{"compound": "(001) surface of hydroxylated monoclinic ZrO2, 7.5 bridging OH groups per nm², following adsorption of 0.9 HF per nm²", "system": "1.07 nm² cell", "method": "r2SCAN+rVV10", "remark": "from a provisional projection", "mean F-Zr ICOHP for added fluorine bonded to 1 Zr [eV]": -5.35, "mean BO(F–Zr) by ICOBI, added F bonded to 1 Zr": 0.64}